Computed values

At the rVV10 level, C2H9N4O4Sb (Cc, #9) shows a hole effective mass (harmonic mean over directions) of 2.679 m_0.
At the PBEsol level, HfSi6C3Ge4 (Cm, #8) shows a mass per unit volume of 5.322 g/cm³, a nearest-neighbor distance averaged over all atoms of 2.125 angstrom, a lattice parameter a of 10.92 angstrom, a lattice constant b of 3.058 angstrom, a lattice constant c of 12.59 angstrom and a conventional unit-cell parameter β of 92.54 degrees.